DFT results

We ran N12-SX on Li3AcBi2 in P-3m1 and found that its computed direct band gap is 0.956 eV and its directionally averaged hole effective mass (harmonic mean) is 0.168 mₑ.
When NiAuSn8 in C222 is calculated with LDA (remark: doubtful: it includes the strain energy of another functional's geometry), the formation energy per atom is -0.12 eV atom⁻¹.